MgSnBi2 (space group I-42d, No. 122)
functional: r2SCAN+rVV10
net magnetization: 0.00 Bohr magnetons per atom

Zr4PbB2N2 (space group P-6m2, No. 187)
functional: PBEsol
net magnetization: 0.00 Bohr magnetons per atom

Rb3HfSbO6 (space group R-3c)
functional: r2SCAN
net magnetization: 0.00 Bohr magnetons per atom

BaBr2F8 (space group I-4, No. 82)
functional: r2SCAN
net magnetization: 0.00 Bohr magnetons per atom

Cs8LaIr7O24 (space group R-3m)
functional: r2SCAN
net magnetization: 0.00 Bohr magnetons per atom

ZrAs (space group Fm-3m)
functional: r2SCAN
net magnetization: 0.00 Bohr magnetons per atom

chalcopyrite BeCN2
functional: r2SCAN
net magnetization: 0.00 Bohr magnetons per atom

RuAlSb (space group Cmce, No. 64)
functional: r2SCAN+rVV10
net magnetization: 0.00 Bohr magnetons per atom

Pb2YTaO6 (space group C2/c)
functional: r2SCAN
net magnetization: 0.00 Bohr magnetons per atom

AgGaSeS (space group Cc)
functional: HSE06
net magnetization: 0.00 Bohr magnetons per atom

ZnHf2O5 (space group Cmcm, No. 63)
functional: r2SCAN
net magnetization: 0.00 Bohr magnetons per atom

Sr10PbBi4HfO24 (space group P-1)
functional: r2SCAN
net magnetization: 0.00 Bohr magnetons per atom

CsSc18C9 (space group P-31m)
functional: PBEsol
net magnetization: 0.00 Bohr magnetons per atom

CsPa6Te2 (space group I4/mmm, No. 139)
functional: r2SCAN+rVV10
remark: the magnetic order is undecided
net magnetization: 0.00 Bohr magnetons per atom

Rb7SrCe3GdS12 (space group P2)
functional: r2SCAN+rVV10
remark: the magnetic order is undecided
net magnetization: 0.29 Bohr magnetons per atom

W2ReRh3 (space group Pmma)
functional: r2SCAN
net magnetization: 0.00 Bohr magnetons per atom